First-principles data

the GeSiO4 (001) surface (P-421m) (d_slab = 16.7 Å) was studied in PBEsol, where its electron affinity equals 5.31 eV.
Within HSE06, the (010) surface of Sr2HgAsSb (Cmc21) (16.7 Å film) is found to have an electron affinity of 2.18 eV.
A 2D sheet of Sn2ZrSe6 (P-31m) (layer count 1) was studied in LDA, where its electron affinity equals 6.06 eV.
Within PBEsol, a (111) slab of PtFr2I6 (approximately 13 Å thick, indexed in the ordered unit cell, with Rb on the outermost Fr sites) is found to have an electron affinity of 4.80 eV.